Computed values

Hg6SSeTe4 in P3m1 was studied in Stillinger-Weber (force field), where its atomic volume equals 31.1 Å^3/atom.
SrNiO3 in Pm-3m was studied in MN15-L, where its theoretical band-gap energy equals 0.00 eV.